{"formula": "CaNi2Al8", "sg": "Pbam", "case": "(1 1 0) surface plane, terminated by 2 Al (out of 3 Al), with Al beneath and, on the other side, Al-terminated, with Al (out of 3 Al) and Al beneath", "xc": "r2SCAN meta-GGA", "mean specific surface energy [J m⁻²]": 1.20, "mean surface stress (f_xx + f_yy)/2 (tension positive) [N/m]": 1.7}
{"formula": "2H-WSe2", "case": "Ti interstitial (Ti_i)", "xc": "HSE06 hybrid DFT", "remark": "further charges may be stable", "ZPL energy for hole capture by the +1 charge state [eV]": 1.10, "structural relaxation energy after a defect of charge +1 captures a hole [eV]": 0.05, "PL band maximum ħω_max for radiative capture of a VBM hole in charge state +1 [eV]": 1.05, "photoluminescence linewidth at 300 K for recombination of a valence-band hole with the defect in charge state +1 [eV]": 0.12}
{"formula": "Zr3TiO8", "sg": "I-42m", "case": "Zr on Ti's site, in the growth that favours it most", "xc": "r²SCAN with HSE06 band edges", "E_form (E_F at midgap) [eV]": 0.20}
{"formula": "BaSr4Au2O8", "sg": "I4/mmm", "case": "Ba vacancy defect (VBa), in the growth that favours it most", "xc": "r²SCAN with HSE06 band edges", "remark": "further charges may be stable", "E_form (E_F at midgap) [eV]": 1.11}
{"formula": "Pb0.5In0.5Te", "sg": "Fm-3m", "case": "randomly substituted solid solution", "xc": "r²SCAN+rVV10", "enthalpy of formation [eV per atom]": -0.41}
{"formula": "In4GeS3", "sg": "I4/mmm", "case": "(1 0 0) surface plane, In4GeS3-terminated, with In4GeS3 beneath", "xc": "r2SCAN meta-GGA", "work function Φ [eV]": 4.21}
{"formula": "Mo5SiB2", "sg": "I4/mcm", "case": "(001) surface, ending in Si over 2 Mo and, on the other side, ending in 2 Mo over MoB2", "xc": "r2SCAN meta-GGA", "mean specific surface energy [J m⁻²]": 2.85, "mean surface stress (f_xx + f_yy)/2 (tension positive) [N/m]": 1.9}
{"formula": "Mg2HgTe3", "sg": "Cc", "case": "Ni dopant on a Mg site (NiMg), site 4a at 0 0.08 0, in the growth that favours it most", "xc": "r²SCAN+rVV10 with HSE06 band edges", "E_form (E_F at midgap) [eV]": 0.82}
{"formula": "HgZnTe2", "sg": "I-42d", "case": "(102) surface, ending in Te over Hg2Zn2Te2", "xc": "r²SCAN+rVV10", "isotropic part of the surface stress tensor (positive for tension) [N/m]": 0.3}
{"formula": "CuIn0.65Al0.35Te2", "sg": "I-42d", "case": "random alloy", "xc": "r²SCAN+rVV10", "average In–Te bond length [Å]": 2.80, "average Al–Te bond length [Å]": 2.65}
{"formula": "bixbyite In2O3", "case": "Zn dopant on an In site paired with a Mo dopant on an In site (ZnIn–MoIn)", "xc": "r2SCAN meta-GGA", "remark": "at or just beyond a band edge in HSE06", "(+/0) charge transition level above the VBM [eV]": 2.16}
{"formula": "K2(OH)Br", "sg": "P21/m", "case": "(1 0 0) surface plane, O-terminated, with 2 K beneath", "xc": "r2SCAN meta-GGA", "outward relaxation of surface O atoms relative to the slab center [Å]": -0.05}